DFT results

- Mg2ZnO3 (space group C2/c): rigid-ion Morse (force field) energy relative to the ordered Immm structure -0.175 meV/atom